Calculated properties

r²SCAN predicts that AuO (I41/a) has a volume per atom of 14.3 Å^3/atom.
HISS predicts that a neutral Ge vacancy (site 7 of 9) in Ge9Si2C (P3m1) (simulation box of 48 atoms) has a DOS near EF (about ±0.4 eV) of 0.068 states/eV per atom.